Simulation summary

When MnW7Si16O48 in C2 is calculated with r²SCAN+U, the net magnetic moment is 0.2 μB/atom.
We ran r²SCAN+U on monoclinic WNiO4 and found that its net magnetic moment is 0.0 μB/atom.
We ran r2SCAN on tetragonal GdBa2O4 in I4/mmm, #139 and found that its net magnetic moment is 0.9 μB/atom.
We ran r2SCAN on monoclinic Lu3GdS6 in P21/m, #11 (remark: the magnetic order is undecided) and found that its net magnetic moment is 0.7 μB/atom.